Calculated properties

MgTi3C [Pm-3m] | r2SCAN+SOC (remark: doubtful: it includes the strain energy of another functional's geometry) | formation energy from the elements -0.41 eV per atom
Be2CdHgSe4 [I-4] | PBEsol | formation energy from the elements -0.57 eV per atom